Computed values

Task: estimate the LAK + Landauer transport result for Mg at the Σ9 (114)[1-10] symmetric tilt grain boundary in bcc Mo (Mo-site substitution, solute areal density 2.37 nm⁻²) (remark: the same calculation in r2SCAN missed its lab check on pure metals' clean boundaries; may not be converged).
Answer: increase in resistance-area product over the clean boundary 0.028 fΩ m², RA 0.987 fΩ m², 1 − T̄ (T̄ = mean electron transmission probability) 53.9 % and ballistic Landauer conductance per unit area 0.5459 ×10¹⁵ S/m²

Task: estimate the PBEsol + Landauer transport result for oxygen as an impurity at the asymmetrical 86° (8 -9 1 5)//(4 -3 -1 -15) boundary in h.c.p. ruthenium (lowest arrangement found, 7.72 solute atoms per nm²) (remark: the same calculation in r2SCAN missed its lab check on pure metals' clean boundaries; the solute changed the boundary's structure; a lower structure may exist).
Answer: increase in resistance-area product over the clean boundary 0.162 fΩ m², RA 0.977 fΩ m², mean reflection coefficient for electrons arriving from the (8 -9 1 5) grain 58.8 %, mean reflection coefficient for electrons arriving from the (4 -3 -1 -15) grain 64.1 % and ballistic Landauer conductance per unit area 0.6290 ×10¹⁵ S/m²

Q: What does LAK + Landauer transport give for S segregated at the fcc Rh Σ5 (210)[001] symmetric tilt GB (interstitially segregated, 3.1 solute atoms per square nanometre) (remark: the same calculation in r2SCAN missed its lab check on pure metals' clean boundaries; the solute changed the boundary's structure; may not be converged)?
A: The increase in resistance-area product over the clean boundary is 0.133 fΩ m², the RA is 0.434 fΩ m², the 1 − T̄ (T̄ = mean electron transmission probability) is 50.7 % and the ballistic Landauer conductance per unit area is 1.168 ×10¹⁵ S/m².

Task: estimate the r²SCAN + Landauer transport result for the CsCl-type NiAl Σ3 (111)[1-10] symmetric tilt boundary with Si replacing Al (solute coverage 1.76 atoms/nm²) (remark: this method missed its lab check on pure metals' clean boundaries; may not be converged).
Answer: increase in resistance-area product over the clean boundary 0.031 fΩ m², RA 0.731 fΩ m², 1 − T̄ (T̄ = mean electron transmission probability) 44.1 % and ballistic Landauer conductance per unit area 0.6038 ×10¹⁵ S/m²

Task: estimate the PBEsol + Landauer transport result for Cl at the Σ7 (321)[-111] symmetric tilt grain boundary in fcc Ir (substituting for Ir, 3.62 solute atoms per nm²) (remark: the same calculation in r2SCAN missed its lab check on pure metals' clean boundaries; the solute changed the boundary's structure; may not be converged).
Answer: increase in resistance-area product over the clean boundary 0.004 fΩ m², RA 0.728 fΩ m², 1 − T̄ (T̄ = mean electron transmission probability) 59.5 % and ballistic Landauer conductance per unit area 0.8176 ×10¹⁵ S/m²

Task: estimate the r²SCAN + Landauer transport result for aluminum incorporated on the ruthenium sublattice at the Σ5 (310) symmetric tilt grain boundary about [001] in CsCl-type RuAl (solute coverage 1.18 atoms/nm²) (remark: this method missed its lab check on pure metals' clean boundaries; may not be converged).
Answer: increase in resistance-area product over the clean boundary -0.12 fΩ m², RA 2.28 fΩ m², 1 − T̄ (T̄ = mean electron transmission probability) 74.8 % and ballistic Landauer conductance per unit area 0.3289 ×10¹⁵ S/m²

Q: What does r²SCAN + Landauer transport give for the Al-on-Mo substitutional defect at a C11b MoSi2 (112)/[1-10] symmetric tilt boundary (solute coverage 2.44 atoms/nm²) (remark: this method missed its lab check on pure metals' clean boundaries; may not be converged; sensitive to the cell, as the crystal has few channels)?
A: The increase in resistance-area product over the clean boundary is 3.3 fΩ m², the RA is 18.2 fΩ m², the 1 − T̄ (T̄ = mean electron transmission probability) is 70.2 % and the ballistic Landauer conductance per unit area is 0.03865 ×10¹⁵ S/m².

Task: estimate the r²SCAN + Landauer transport result for Ni at the (221)[1-10] Σ9 STGB of fcc Cu (Cu-site substitution, solute areal density 2.61 nm⁻²) (remark: this method missed its lab check on pure metals' clean boundaries; the solute hardly binds there; the solute's site lies off the boundary plane; may not be converged).
Answer: increase in resistance-area product over the clean boundary 0.048 fΩ m², RA 0.297 fΩ m², 1 − T̄ (T̄ = mean electron transmission probability) 25.3 % and ballistic Landauer conductance per unit area 0.8510 ×10¹⁵ S/m²

Task: estimate the PBEsol + Landauer transport result for Cl replacing Ti at the (131) twin boundary of C54-type TiSi2 (solute density 1.37 per nm², axis labels chosen so that a < b < c) (remark: the same calculation in r2SCAN missed its lab check on pure metals' clean boundaries; may not be converged).
Answer: increase in resistance-area product over the clean boundary 0.020 fΩ m², RA 1.94 fΩ m², 1 − T̄ (T̄ = mean electron transmission probability) 54.7 % and ballistic Landauer conductance per unit area 0.2820 ×10¹⁵ S/m²